DFT results

[DFT-PBEsol] NiSi [Pnma], Co randomly substituted for Ni, 12.0 per 100 lattice sites, or 24% of the Ni sites: atomic RMSD from ideal lattice sites = 0.04 Å, largest eigenvalue of the strain tensor relative to the volume-matched perfect crystal, in any cell, accurate to within 2 points = 2.2 %